Calculated properties

Compound, Space group, System, Functional, Remark, Formation enthalpy [eV]
Fe3PtPd2Ni2, Cm, "neutral Ni vacancy, 32-atom cell, from the pure elements", r²SCAN, doubtful: it includes the strain energy of another functional's geometry, 1.5
SnIn₃Cu₄, "Pmm2, orthorhombic", "V_Sn⁰, vs. pure elements, 32 atoms/cell", LDA, doubtful: it includes the strain energy of another functional's geometry, 1.5
Cd₅PbS₃Te₃, "Cm, monoclinic", "Pb_Cd⁰ (site 4 of 5), vs. pure elements, 36 atoms/cell", HSE06, doubtful: it includes the strain energy of another functional's geometry, 0.8
V₃ZrC₄, "R3̄m, rhombohedral", "Vac_V⁰ (site 1 of 2), vs. pure elements, 32 atoms/cell", PBEsol, -, 6.2
InMgCa, "P31m, trigonal", "Mg_In⁰ (next to 3 Ca and 6 Mg), vs. pure elements, 27 atoms/cell", PET-OMat-S (machine-learned potential), -, 0.9
SnTiSSe₃, -, "V_Se⁰ (site 5 of 6) in a sheet, vs. pure elements, 36 atoms/cell", SevenNet-l3i5 (machine-learned potential), -, 0.6
Zn₄Y₃Sr, "P4/mmm, tetragonal", "V_Y⁰ (site 2 of 3), vs. pure elements, 32 atoms/cell", r2SCAN+SOC, doubtful: it includes the strain energy of another functional's geometry, 1.9
VW₃S₇Te, "P3m1, trigonal", "Vac_W⁰ (site 3 of 3), vs. pure elements, 36 atoms/cell", r2SCAN+D3(BJ)-ATM, -, 5.9